Simulation summary

Task: estimate the r2SCAN+rVV10 result for K2NiI6 (P4/mnc, no. 128).
Answer: mean atomic volume 35.3 Å3/atom

Q: What does r2SCAN+rVV10 fit to orders give for rhombohedral CrI3?
A: The magnon bandwidth from energy mapping is 34 meV, the Curie–Weiss temperature ΘCW from exchange parameters fitted to magnetic orderings is 120 K and the spin-wave stiffness D from energy mapping is 80 meV Å².
In the lab, CrI3 (phase not stated) shows a Curie-Weiss temperature of 70 K (fit above about 80 K).

Q: What does r2SCAN give for KCN (Cc, no. 9)?
A: The mean atomic volume is 22.5 Å3/atom.

Q: What does r2SCAN+U give for MnMo2O6 (Pnnm, no. 58)?
A: The maximum on-site magnetic moment is 4.04 Bohr magnetons, the magnetic polarization J is 0.79 T and the lowest energy among non-FM spin configurations, referenced to FM is 3 meV per magnetic atom.

Q: What does r2SCAN+U give for NaNiOsO4 (P2/c, no. 13)?
A: The net magnetic moment μ is 0.00 μB/atom.

Task: estimate the r2SCAN result for La4Pt2Cd2As5 (R-3m, no. 166).
Answer: ΔEf -1.26 eV/atom

Task: estimate the r2SCAN+rVV10 result for HfZrI4 (Pmn21, no. 31).
Answer: mean atomic volume 31.8 Å3/atom

Q: What does r2SCAN give for NaCd2 (Fd-3m, no. 227)?
A: The mean atomic volume is 24.5 Å3/atom.

Q: What does PBE give for Tm2WOs3 (P63/mmc, no. 194) (ISPIN = 1) (remark: 4f levels left out)?
A: The calculated energy gap is 0.00 eV.

Q: What does HSE06 give for Ba3Cu2S2F4 (I4/mmm, no. 139)?
A: The calculated energy gap is 2.85 eV.

Q: What does r2SCAN+U give for MoOF2 (P2/m, no. 10)?
A: The maximum on-site magnetic moment is 0.97 Bohr magnetons, the magnetic polarization J is 0.00 T and the lowest energy among non-FM spin configurations, referenced to FM is -55 meV per magnetic atom.

Task: estimate the r2SCAN result for Rb2PtF6 (P-3m1, no. 164).
Answer: ΔEf -2.39 eV/atom

Task: estimate the r2SCAN+U result for Yb2Ni2O7 (Fd-3m, no. 227).
Answer: mean atomic volume 10.4 Å3/atom

Q: What does r2SCAN give for FeCoNi2 (P4/mmm)?
A: The crystal density is 8.87 g/cc, the formation energy ΔEcp relative to the most competing phases is 23 meV/atom, the cohesion energy is 4.78 eV/atom and the total DOS at the Fermi energy is 0.59 per eV per atom.

Q: What does HSE06 give for BaYCo2O5 (P4/nmm, no. 129)?
A: The maximum on-site magnetic moment is 2.83 Bohr magnetons, the magnetic polarization J is 0.10 T and the lowest energy among non-FM spin configurations, referenced to FM is -143 meV per magnetic atom.

Q: What does r2SCAN+U give for K2NiPdF6 (P4/mbm)?
A: The net magnetic moment μ is 0.00 μB/atom.